| compound | space group | theory | result |
|---|---|---|---|
| Co3Ge2S2 | R-3m, No. 166 | BLYP | magnetic moment per atom 0.13 μB per atom |
| ordered Si0.5Ge0.5S2 | C2, No. 5 | CAM-B3LYP | theoretical bandgap energy 6.82 eV |